Computed values

* (112̄0) GaAl₂As₃ surface (P3m1), slab thickness = 8.0 Å: r2SCAN+D4 (remark: doubtful: it includes the strain energy of another functional's geometry) surface energy per unit area 0.9 J m⁻²
* (111) NbCd₃ surface (Pm3̄m), slab thickness = 4.9 Å: BLYP density of states within about 0.2 eV of the Fermi energy 1.070 states/eV per atom
* Sn3GeO8 (C2/m), neutral Ge-on-Sn antisite (site 1 of 2), 36-atom cell, from the pure elements: PBE (remark: doubtful) ΔE_f 0.2 eV
* YAu₄Ag (F4̄3m), neutral Ag_Y, 24-atom host supercell, chemical potentials taken from the elemental phases: PET-OMAD-S (machine-learned potential) ΔE_f 2.9 eV
* TiGe₃O₈ (C2/m), N_O (site 2 of 3), doped with 12.5% nitrogen: PBEsol a-axis length 9.009 Å, b lattice parameter 5.869 Å, unit cell dimension c 4.492 Å, average distance from the dopant site to its 3 nearest neighbors 1.944 Å, change in average atomic volume 1.616 %
* Mg₂CaSn₂S₅ (I4/mmm): PBE a-axis length 3.995 Å, unit cell dimension c 27.76 Å, volumetric mass density 3.645 g/cm³, ⟨d_NN⟩ 2.656 Å, shortest interatomic distance 2.525 Å
* GaAlAsSb (R3m): PBE ΔE_f -0.3 eV per atom
* MgCd2Zn2HgO6 (Cm): PBEsol volumetric mass density 6.692 g/cm³, ⟨d_NN⟩ 2.042 Å, a-axis length 12.35 Å, b lattice parameter 3.378 Å, unit cell dimension c 8.258 Å, β (conventional cell) 102.9 °
* ZrSnS2TeSe, sheet: PBEsol (remark: doubtful) WF 5.5 eV
* (112̄0) FeMnSSe surface (R3m), slab thickness = 3.5 Å: WC (remark: doubtful) density of states within about 0.2 eV of the Fermi energy 0.701 states/eV per atom, DOS spin polarization near E_F -23.28 %
* Cu2PBr (R3m), (11-20) surface, 7.3 Å film: PBE theoretical energy gap 0.0 eV
* InGaSSe, As_S in a sheet, 1 out of 9: PBEsol a-axis length 3.802 Å, thickness excluding van der Waals radii 5.077 Å, average distance from the dopant site to its 3 nearest neighbors 2.457 Å, relative variation of the area per atom 1.374 %
* Ga₂AlInO₆ (Cm): PBE volumetric mass density 5.401 g/cm³, ⟨d_NN⟩ 1.872 Å, a-axis length 12.73 Å, b lattice parameter 3.136 Å, unit cell dimension c 5.957 Å, β (conventional cell) 102.8 °
* TiAu4 (I4/m), (001) surface, 5.9 Å film: PBEsol WF 4.6 eV
* NiFe (Pmma): PBEsol total magnetic moment per atom 1.6 Bohr magnetons per atom; vs experiment: Fe0.5Ni0.5 (alloy, Fm-3m): saturation moment per atom 1.56 μB (single crystal, 300 K, disordered, volume magnetization)
* (100) HgSO₄ surface (Pmn2₁), slab thickness = 9.8 Å: PBE ionization energy 7.6 eV
* (112̄0) ordered Cd₀.₅Zn₀.₅S surface (R3m), slab thickness = 3.9 Å: PBEsol electron affinity (EA) 3.7 eV
* Ge3Si5 (Cmm2), neutral Si vacancy (site 3 of 3), 32-atom cell: r2SCAN average outward breathing displacement of the defect's nearest neighbours -0.239 Å, largest atomic shift in the host crystal 0.415 Å
* (001) WMo₂Si₆ surface (C222), slab thickness = 19.7 Å: PBEsol surface energy per unit area 2.2 J m⁻²
* (010) ordered Mg₀.₅Zn₀.₅O surface (Cm), slab thickness = 4.9 Å: LDA surface energy per unit area 1.5 J m⁻²
* (110) D03 Fe₃Ga surface, slab thickness = 4.0 Å: PBE density of states within about 0.2 eV of the Fermi energy 0.954 states/eV per atom, DOS spin polarization near E_F -50.15 %, largest atomic spin magnetic moment 2.850 Bohr magnetons
* TiMoS₂Se₂ (P3m1): PBE+D3(BJ) density of states within about 0.4 eV of the Fermi energy 0.292 states/eV per atom
* MgCd₂Zn₃O₆, (101̄0)-cut slab, ~10 Å slab cut parallel to {11-20} of the hexagonal parent structure, with Hg occupying the outermost Cd sites: PBE ionization energy 6.0 eV
* 4H-SiC (P63mc), (10-10) surface, 10.7 Å film, hydrogen-capped: HSE03 theoretical minimum direct band gap 3.328 eV; vs experiment: bulk SiC (cubic, F-43m): smallest direct gap 6.0 eV (300 K)
* (100) NiCuAl surface (I4mm), slab thickness = 5.8 Å: PBEsol surface energy per unit area 2.1 J m⁻²
* ordered W₀.₅Mo₀.₅Te₂ (C2/m), atomically thin sheet, 1L: rev-vdW-DF2 electron affinity (EA) 3.9 eV
* NbSiC₂ (P3m1), neutral v_Si (site 2 of 2), 32-atom host supercell, chemical potentials taken from the elemental phases: PBE (remark: doubtful: it includes the strain energy of another functional's geometry) ΔE_f 5.7 eV
* (001) LaTiGe₂ surface (Cmcm), slab thickness = 6.2 Å: PBE (remark: doubtful: it includes the strain energy of another functional's geometry) surface energy per unit area 1.2 J m⁻²
* α-Ti (P6₃/mmc): PBEsol density of states within about 0.2 eV of the Fermi energy 1.065 states/eV per atom, average Fermi velocity 2.757 10⁵ m/s
* Sb₂Se₃ (Pnma), atomically thin sheet, 4L: LDA electron affinity (EA) 4.5 eV; vs experiment: Sb2Se3 (Pnma): electron affinity 4.15 eV
* (010) ordered In₀.₄Ga₀.₆As surface (Cm), slab thickness = 6.2 Å: PBEsol electron affinity (EA) 4.7 eV
* HfZrTi₂W₈ (P3m1), neutral W_Ti (next to 3 Ti, 12 W and 1 Zr), 36-atom host supercell, chemical potentials taken from the elemental phases: PBE ΔE_f 1.0 eV